Simulation summary

DFT (r2SCAN) run on SmNiSb2 in P4/nmm, No. 129 finished: unscreened plasma frequency = 3.85 eV, r.m.s. Fermi speed = 4.81 ×10⁵ m/s, resistivity–mean free path product (ρλ) = 17.8 ×10⁻¹⁶ Ω m², minimum unscreened plasma frequency = 2.34 eV, ωp,max = 4.41 eV, product of resistivity and electron mean free path along the most favourable axis = 14.0 ×10⁻¹⁶ Ω m²
DFT (r2SCAN) run on K2Mg2Nb4O13 in C2/m finished: nearest-neighbour Nb–O distance = 1.80 angstrom, nearest-neighbour Mg–O distance = 1.99 angstrom, nearest-neighbour K–O distance = 2.72 angstrom
r2SCAN+U+rVV10 run on Na2VBr4 in Cmmm, No. 65 finished: conduction-band density-of-states effective mass = 1.6 m_0, conduction band effective density of states Nc at room temperature = 5.2e+19 cm^-3, energy separation to the next conduction band of the same spin = 0.21 eV, spin splitting between the conduction band edges = 0.74 eV, effective mass (holes) = 4.3 m_0, valence-band density-of-states effective mass = 2.4 m_0
DFT (r2SCAN) run on ScPtSi in Pnma, No. 62 finished: heat of formation = -1.3 eV per atom
r2SCAN shifted to the HSE06 gap run on Cs2KErF6 in I4/m, No. 87 (remark: 4f levels left out) finished: photon energy at which the direct absorption coefficient reaches 1 μm⁻¹ = 8.89 eV, calculated offset of the absorption onset above the band gap = 0.09 eV, photon energy at which the direct absorption coefficient reaches 10 μm⁻¹ = 9.79 eV, α_direct at λ = 589 nm = 0.00 per μm, ideal solar cell efficiency for a 0.5 μm thick absorber with direct absorption only = 0.0 %
r2SCAN+rVV10 run on K4Y3MnTe8 in R-3m, No. 166 finished: K 3p electron count per atom (filled states) = 6.0, mean energy of the filled potassium 3p states measured from the Fermi level = -13.90 eV, Y 4d electron count per atom (filled states) = 1.8, Mn 3d electron count per atom (filled states) = 5.3, mean energy of the filled manganese 3d states measured from the Fermi level = -3.36 eV, Te 5s electron count per atom (filled states) = 1.8
DFT (r2SCAN) run on La3PdPt2In3 in P-62m, No. 189 finished: wavelength at the reflectance minimum = 420 nm, reflectance at the dip = 41 %
hybrid DFT (HSE06) run on pyrargyrite Ag3SbS3 in R3c, No. 161 finished: calculated band gap Eg = 1.5 eV [lab value: band gap = 1.77 eV (single crystal, thermal gap from intrinsic conductivity, conductivity vs temperature)]
r2SCAN+rVV10 run on Ba4PdPtI2 in P2/m, No. 10 finished: heat of formation = -1.2 eV per atom
r2SCAN+rVV10 run on CsNaHfBr6 in P-31c, No. 163 finished: splitting of the top two valence bands = 0.00 eV
DFT (r2SCAN) run on MoRh6Pt in P4/mmm finished: imaginary dielectric function ε2 (interband only) at 3 eV = 22, imaginary dielectric function ε2 (interband only) at 5 eV = 5.3
DFT (r2SCAN) run on BaCu4Ga6 in P-6m2, No. 187 finished: elastic stiffness constant C11 = 130 GPa, elastic stiffness constant C12 = 55.6 GPa, elastic stiffness constant C13 = 56.7 GPa, elastic stiffness constant C33 = 132 GPa, elastic stiffness constant C44 = 46.9 GPa
DFT (r2SCAN) run on BaYF5 in C2/c, No. 15 finished: heat of formation = -4.2 eV per atom
hybrid DFT (HSE06) run on Ca2(O2)Cl3 in C2/m finished: maximum absolute site-projected moment within O spheres = 0.33 Bohr magnetons
DFT (r2SCAN) run on ScPd6Au in P4/mmm, No. 123 finished: absorption cross section per unit volume of a small sphere in water from 400 to 700 nm = 13 μm²/μm³, absorption cross section per unit volume of a small sphere in water from 700 to 1350 nm = 5.5 μm²/μm³
DFT (r2SCAN) run on Ba5SrAg6 in Cmmm, No. 65 finished: shear modulus G = 12.4 GPa, E = 32.2 GPa, negative ratio of transverse to axial strain = 0.30, volumetric mass density = 5.92 g/cm³, bulk modulus B = 26.3 GPa, universal elastic anisotropy index = 0.01
hybrid DFT (HSE06) run on Li2Sc2ZrSe6 in C2/m finished: calculated minimum vertical gap between the valence and conduction bands = 2.35 eV, calculated band gap in the presence of spin-orbit coupling = 1.46 eV, calculated smallest direct gap including spin–orbit coupling (SOC) = 2.32 eV
DFT (r2SCAN) run on Na3PtF7 in Cm finished: volume per atom = 14 Å^3/atom
DFT (r2SCAN) run on Rb5Br2Cl3 in C2/m finished: r2SCAN band gap before spin-orbit correction = 5.07 eV
r2SCAN+rVV10 run on Tl4PoSe5 in I4/m, No. 87 finished: hyperbolic spectral bandwidth Δ(ħω) = 0.39 eV, average imaginary part of the interband relative permittivity (800–2500 nm) = 23
r2SCAN+U run on Bi2MnFeO6 in P1, No. 1 finished: VB1–VB2 splitting in the spin channel of the VBM = 0.47 eV
DFT (r2SCAN) run on Y2Ag2Al in Immm, No. 71 finished: Fermi-level density of states = 0.70 per eV per atom
DFT (r2SCAN) run on Sr4MgGa2 in R-3m finished: volume per atom = 35 Å^3/atom
DFT (r2SCAN) run on CaCuGe3 in C2/m, No. 12 finished: Fermi-level density of states = 0.26 per eV per atom
DFT (r2SCAN) run on Zr3PdGa3 in C2/m, No. 12 finished: hyperbolic spectral bandwidth Δ(ħω) = 0.00 eV, average imaginary part of the interband relative permittivity (800–2500 nm) = 35
hybrid DFT (HSE06) run on Cs2SnAs2O6 in P-3m1, No. 164 finished: calculated minimum vertical gap between the valence and conduction bands = 4.27 eV, calculated band gap in the presence of spin-orbit coupling = 3.70 eV, calculated smallest direct gap including spin–orbit coupling (SOC) = 4.27 eV
r2SCAN shifted to the HSE06 gap run on SrGd2Al2O7 in I4/mmm, No. 139 finished: photon energy at which the direct absorption coefficient reaches 1 μm⁻¹ = 5.74 eV, calculated offset of the absorption onset above the band gap = 0.50 eV, photon energy at which the direct absorption coefficient reaches 10 μm⁻¹ = 6.05 eV, α_direct at λ = 589 nm = 0.00 per μm, ideal solar cell efficiency for a 0.5 μm thick absorber with direct absorption only = 0.0 %
r2SCAN+rVV10 run on La4SbTe7 in P-4m2, No. 115 finished: bare conduction-electron plasma energy Ep = 4.68 eV, minimum principal-axis bare plasma energy ħω_p,min = 0.15 eV, lowest-energy plasmon = 15.14 eV, fraction of incident sunlight absorbed by an opaque specimen = 53 %, fraction of daylight transmitted by a 10-nm-thick film = 56 %, hyperbolic spectral bandwidth Δ(ħω) = 1.28 eV
r2SCAN+U run on CrTiF6 in I4/mmm, No. 139 finished: magnetic moment = 0.0 Bohr magnetons per atom
r2SCAN+rVV10 run on C5H12ClN3O2 in P21, No. 4 finished: me* at 2° from a = 3.5 m_0, electron m* (∥ b) = 11 m_0, electron effective mass me* at 2° from the (001) normal = 41 m_0
r2SCAN+rVV10 run on Ag2TeSe2S in Cc, No. 9 finished: bulk modulus divided by modulus of rigidity = 1.84, longitudinal sound velocity = 2.34 km/s, transverse sound velocity = 1.31 km/s, mean sound velocity vm = 1.46 km/s, TD = 151 K, minimum lattice thermal conductivity κ_min = 0.33 W/mK
DFT (r2SCAN) run on UPd5Al2 in I4/mmm, No. 139 finished: Js = 0.23 T, degree of spin polarisation at the Fermi energy = 66 %